DFT results

GGA-PBEsol run on Ge₂Ni₃PdPt₂Si (Pm) finished: crystal density = 11.77 g/cm^3, ⟨dNN⟩ = 2.357 Å, a-axis length = 6.217 Å, lattice constant b = 3.487 Å, c-axis lattice parameter = 6.288 Å, β (conventional cell) = 118.9 °
GGA-PBEsol run on AlCu₃In₂O₆ (C2/m) finished: lowest zone-center optical phonon frequency (negative if imaginary) = 79.75 cm⁻¹